Within r2SCAN+rVV10, the (11-20) surface of KGaBr4 (R3c) (ending in 2 Br over Br) is found to have a computed energy gap at the surface of 4.17 eV.
A (10$\bar{1}$4) slab of Al$_{3}$GaO$_{6}$ (R$\bar{3}$) (4 O termination above GaAl$_{3}$) was studied in DFT-r2SCAN, where its computed energy gap at the surface equals 4.26 eV.
Within DFT-r2SCAN, a (100) slab of Tutton salt Tl$_{2}$Zn(SO$_{4}$)$_{2}$·6H$_{2}$O (O termination above O and TlH) is found to have a computed energy gap at the surface of 4.82 eV.
A (110) slab of Al$_{5}$AgS$_{8}$ (F$\bar{4}$3m) (S (out of AlS$_{2}$) termination above AlS (out of AlS$_{2}$) and AgAl$_{3}$S$_{4}$) was studied in DFT-r2SCAN, where its computed energy gap at the surface equals 1.82 eV.
Within DFT-r2SCAN, a (21$\bar{3}$0) slab of 2H-AlP (AlP termination above AlP) is found to have a computed energy gap at the surface of 2.20 eV.
Within r2SCAN+U, the (100) surface of SrCo3(P2O7)2 (P21/c) (ending in O (out of PO) over half a plane of Sr, P (out of PO) and O) is found to have a computed energy gap at the surface of 3.47 eV.
A (201) slab of La$_{2}$O$_{4}$ (C2/m) (O termination above La) was studied in DFT-r2SCAN, where its computed energy gap at the surface equals 3.52 eV.
Within r2SCAN+U, a (101) slab of CoSr$_{2}$Ge$_{2}$O$_{7}$ (P$\bar{4}$2$_{1}$m) (O (out of GeO) termination above Sr, O, O, Ge (out of GeO) and O) is found to have a computed energy gap at the surface of 2.62 eV.
A (001) slab of CrSbP$_{2}$O$_{8}$ (P2$_{1}$/m) (O termination above P) was studied in r2SCAN+U, where its computed energy gap at the surface equals 2.28 eV.
Within DFT-r2SCAN, a (101) slab of GaRh$_{2}$Nb$_{2}$Sb (I$\bar{4}$2d) (a half-occupied layer of Rh termination above NbSb, Rh and NbGa) is found to have a computed energy gap at the surface of 0.00 eV.
A (01$\bar{1}$2) slab of CaCN$_{2}$ (R$\bar{3}$m) (N termination above CaC) was studied in DFT-r2SCAN, where its computed energy gap at the surface equals 3.99 eV.
The (11-1) surface of RbSm(CO3)2 (C2/c) (ending in SmCO3 over O) was studied in DFT-r2SCAN (remark: 4f levels left out), where its computed energy gap at the surface equals 4.73 eV.
A (201) slab of Nb$_{4}$O$_{5}$ (P4$_{2}$/nmc) (2 O termination above O, 2 O and Nb) was studied in DFT-r2SCAN, where its computed energy gap at the surface equals 0.30 eV.
Within DFT-r2SCAN, a (310) slab of cation-ordered rock-salt NbLi$_{3}$O$_{4}$ (LiO (out of NbLi3O4) termination above a half-occupied layer of Li4O4, Li2NbO3 (out of NbLi3O4) and Li2NbO3) is found to have a computed energy gap at the surface of 4.30 eV.
Within DFT-r2SCAN, a (001) slab of W$_{2}$Sr$_{3}$O$_{9}$ (C2/c) (Sr termination above 3 O) is found to have a computed energy gap at the surface of 3.32 eV.
Within DFT-r2SCAN, a (10$\bar{1}$4) slab of rhombohedral perovskite AlLaO$_{3}$ (O termination above LaAlO) is found to have a computed energy gap at the surface of 4.10 eV.